Simulation summary

lanthanum magnesium silicide (La₂Mg₅Si₃) (P4mm, #99) | r2SCAN meta-GGA | mean atomic volume: 23 Å³/atom
Ru-Ni-Cu-Al compound RuNiCu₂Al₄ (Amm2, #38), neutral vacant Ru site, periodic cell with 32 atoms | AM05 | density of electronic states g(E) within roughly 0.4 eV on either side of the Fermi level: 0.305 states/eV per atom
Pd2Sn (Pnma), Ga substituting for Sn, 1 in 8 | r²SCAN+D3(BJ)+SOC (remark: doubtful: it includes the strain energy of another functional's geometry) | substitution energy: -0.3 eV
K2TlBr3 (Immm), (001) surface, 13.9 Å film | HSE06 hybrid DFT | E_vac − E_CBM: 1.2 eV
InBi (indium bismuthide) (I4/m, #87), neutral H in an interstitial position, indium-rich, 24 atoms/cell | r2SCAN meta-GGA | formation energy: 0.6 eV
yttrium aluminum selenide (Y₄AlSe₂) (Cmcm, #63), (110) surface, 7.6 Å slab | r2SCAN meta-GGA | average nearest-neighbour interatomic distance: 2.796 angstrom | slab thickness d between the centres of the outermost atoms: 7.178 angstrom | shortest interatomic distance: 2.747 angstrom
Mg5In (R32), (10-10) surface, 6.3 Å film | DFT (PBEsol) (remark: doubtful) | density of electronic states g(E) within roughly 0.2 eV on either side of the Fermi level: 0.501 states/eV per atom
Mg-Pd-Ga compound MgPd₂Ga (P4/mmm, #123) | DFT (PBEsol) | density of electronic states g(E) within roughly 0.4 eV on either side of the Fermi level: 0.402 states/eV per atom
Nb-Rh compound NbRh (Pmma, #51), (001) surface, 4.8 Å slab | DFT (PBEsol) (remark: doubtful) | density of electronic states g(E) within roughly 0.2 eV on either side of the Fermi level: 0.884 states/eV per atom
Pd-Cu-Ga compound Pd₃CuGa₂ (Ibam, #72) | HSE12s | density of electronic states g(E) within roughly 0.4 eV on either side of the Fermi level: 0.212 states/eV per atom
niobium tungsten rhenium selenide (Nb₂WReSe₈) (Pmm2, #25), neutral Re on the Se site (site 4 of 4), periodic cell with 24 atoms | PBEsol+DMFT | largest paramagnetic-state d-shell local moment at long times: 0.099 Bohr magnetons | instantaneous d-shell moment (maximum over sites): 1.697 Bohr magnetons
Nb₂S₄Se₂W (Cm, #8), 2D slab, thickness 1 layer | BEEF-vdW | calculated E_gap: 0.0 eV